1. Rb2AgRhCl6, (10-10) thin film, about 12 Å thick (on the ordered crystal's own axes): mBEEF E_vac − E_CBM 3.44 eV
2. CdInPSe(11-20) slab (R3m, No. 160), 10.5 Å film: DFT (LDA) E_vac − E_CBM 4.61 eV
3. ZnTa2O6(001) slab (P4_2/mnm, No. 136), 18.3 Å film: DFT-HSE06 E_vac − E_CBM 4.13 eV
4. LuBiO4(010) slab (C2/c, No. 15), 10.9 Å film: DFT-PBEsol E_vac − E_CBM 6.33 eV
5. Ba2Ca2SbBiS(100) slab (I4mm, No. 107), 13.0 Å film: mBEEF E_vac − E_CBM 2.85 eV
6. NaYTl2Cl6(10-10) slab (R-3, No. 148), 8.7 Å film: DFT-r2SCAN E_vac − E_CBM 2.62 eV
7. ordered Ba0.5Sr0.5Te(11-20) slab (R3m, No. 160), 9.4 Å film: DFT-PBEsol E_vac − E_CBM 2.45 eV
8. baddeleyite-type TaNO(100) slab, 9.8 Å film: DFT-r2SCAN E_vac − E_CBM 5.09 eV
9. RbAuSe(100) slab (Cmcm, No. 63), 10.1 Å film: DFT (LDA) E_vac − E_CBM 2.69 eV
10. LiHTe (Pmc21), (110) surface, 11.2 Å film: r2SCAN+D4 E_vac − E_CBM 2.55 eV
11. SnGe2 (Imma), (001) surface, 12.0 Å film, hydrogen-capped: HSEsol (remark: doubtful: this k-mesh is coarse for a metal) E_vac − E_CBM 3.86 eV
12. Sr2CdPAs (Cmc21), (100) surface, 8.7 Å film: r2SCAN+D4 E_vac − E_CBM 2.94 eV
13. GaAl3P2As2(11-20) slab (P3m1, No. 156), 5.9 Å film: HISS E_vac − E_CBM 4.28 eV
14. MgZrN2(101) slab (I4_1/amd, No. 141), 8.0 Å film: DFT-HSE06 E_vac − E_CBM 2.23 eV
15. ZrVS4(010) slab (Pc, No. 7), 6.0 Å film: DFT-PBEsol E_vac − E_CBM 5.35 eV
16. Sn2Si5(100) slab (C2/m, No. 12), 16.4 Å film, hydrogen-capped: r2SCAN+rVV10 E_vac − E_CBM 4.04 eV
17. ordered Hf0.6Ti0.4S2, Se(S) (site 3 of 5) in a sheet, 1 in 20: N12 E_vac − E_CBM 5.42 eV
18. W2S3Se (Cm), sheet, 2 layers: rev-vdW-DF2 (remark: doubtful) E_vac − E_CBM 4.60 eV
19. SrS3(100) slab (Aea2, No. 41), 16.9 Å film: DFT-PBEsol E_vac − E_CBM 3.48 eV
20. TaS2H (R3m, No. 160), 2D sheet, 2 layers: DFT (LDA) E_vac − E_CBM 4.38 eV
21. Ca2PF(010) slab (Pmmn, No. 59), 4.2 Å film: TASK E_vac − E_CBM 0.44 eV
22. ordered AlAs0.25Sb0.75(11-20) slab (P3m1, No. 156), 6.4 Å film: DFT-HSE06 E_vac − E_CBM 4.33 eV
23. Al2NP(11-20) slab (R3m, No. 160), 5.2 Å film: LAK E_vac − E_CBM 4.09 eV
24. ordered CaS0.8Se0.2(100) slab (C2/m, No. 12), 11.6 Å film: DFT-r2SCAN E_vac − E_CBM 2.48 eV
25. MnTeMoO6, 2D sheet: DFT-r2SCAN E_vac − E_CBM 4.77 eV
26. melilite-type Be2Y2SiO7(100) slab, 3.6 Å film: r2SCAN+D3(BJ) E_vac − E_CBM 1.83 eV
27. InGa4As4Sb(100) slab (Imm2, No. 44), 6.2 Å film: N12 E_vac − E_CBM 4.32 eV
28. Al2S2Se (C2/m, No. 12), 2D sheet, 2 layers: rVV10 E_vac − E_CBM 3.83 eV
29. ScTaCo2Bi2 (Pmn21), (110) surface, 7.7 Å film: DFT-r2SCAN E_vac − E_CBM 3.66 eV
30. WMoSe2Te2, 2D sheet: DFT (LDA) E_vac − E_CBM 4.05 eV
31. β-ZnMoO4(110) slab, 10.8 Å film: DFT-PBEsol E_vac − E_CBM 5.81 eV
32. NaInSi2O6 pyroxene(001) slab, 10.3 Å film: vdW-DF2 E_vac − E_CBM 4.82 eV